First-principles data

Crystal, Space group, Functional, Remark, Mean density of states in a window of roughly ±0.2 eV centred on EF [states/eV per atom], Electron spin polarization in an energy window around EF [%], Maximum local spin moment [μ_B]
Co₂PtNi₂, #139, HSE06, "doubtful: the run may have ended in a false, metastable or unconverged electronic or spin state", 0.522, -56.06, 2.085